Computed values

r2SCAN+rVV10 run on a shorted capacitor of wurtzite AlN (0001) between N-ended WN(0001) electrodes, 8 cation planes thick, NiAs-type WN strained to fit the film, abrupt single-domain model, at the interface that the polarization points away from (remark: not checked against measurements; an electrode reconstructed) finished: areal density of contacts from the film's N to the electrode's N = 8.6 per nm², shortest length of contacts from the film's N to the electrode's N = 1.44 Å, mean length of contacts from the film's N to the electrode's N = 1.45 Å, areal density of contacts from the film's Al to the electrode's N = 5.1 per nm², shortest length of contacts from the film's Al to the electrode's N = 1.97 Å, mean length of contacts from the film's Al to the electrode's N = 2.02 Å